Simulation summary

## NaYS4 in P4/nbm, (001) surface, atoms: as cut, against: TiO2
r2SCAN+rVV10 results
semilocal ionisation energy: 1.24 eV
semilocal electron affinity: 0.00 eV
barrier for electrons from rutile TiO2 without a hybrid: 5.34 eV
barrier for holes from rutile TiO2 without a hybrid: -6.31 eV
limiting barrier from rutile TiO2 without a hybrid: -6.31 eV

## Cd₄Ta₂O₉ in P2₁/c, No. 14, (201̄)-oriented surface
r²SCAN results
surface energy: 1.12 J/m²

## La7Pt20B8 in I4/mmm
r²SCAN results
bulk modulus: 159 GPa

## YBi₃O₆ in I4̄2m, No. 121
r²SCAN results
shear modulus: 34 GPa
Young's modulus: 86 GPa